First-principles data

α-cristobalite SiO2(101) with 4.9 single silanols per nm², reaction O-Co(C5H5)* + H2 → O-CoH* + CpH (co-reactant's ligand exchange; following O-H* + CoCp2 → O-Co(C5H5)* + CpH; the grafted Co is bonded to one O and one OH of the surface), 1.63 nm² cell
functional: transition-state theory on r²SCAN+rVV10
remark: this method missed its lab check on barriers; a spin crossing wasn't calculated; the products lie above the transition state; the reference surface isn't in its lowest form
log10(k/s⁻¹) from the adsorbed state at 100 °C: 3.6
log10(k/s⁻¹) from the adsorbed state at 200 °C: 5.5
log10(k/s⁻¹) from the adsorbed state at 300 °C: 6.8
log10(k/s⁻¹) from the adsorbed state at 400 °C: 7.7